Crystal  Space group  Method  Shear modulus μ [GPa]  Young's modulus [GPa]  Poisson coefficient  Mass per unit volume [g cm⁻³]  Bulk modulus [GPa]  Universal anisotropy  experiment
orthorhombic As2S3 (arsenic(III) sulfide)  Pnma, No. 62  r2SCAN+rVV10  13.3  34.2  0.29  3.71  22.4  5.0  As2S3 (amorphous): shear modulus 6 GPa, Young's modulus 15.9 GPa (298 K), bulk modulus 13 GPa; As2S3 (amorphous, glass): Poisson's ratio 0.296; As2S3 (orpiment, P21/c): density 3.48 g/cm³ (calculated from X-ray cell)
orthorhombic Th2S5  Pbcn, No. 60  r2SCAN meta-GGA  48.7  126  0.29  6.90  101  0.22  density 6.92 g/cm³ (pycnometry)
hexagonal CaY5Al3  P63/mcm, No. 193  r2SCAN meta-GGA  36.0  88.0  0.22  3.88  52.5  0.15  -
tetragonal LuB2C2  P4/mbm, No. 127  r2SCAN meta-GGA  129  316  0.23  7.57  168  1.2  -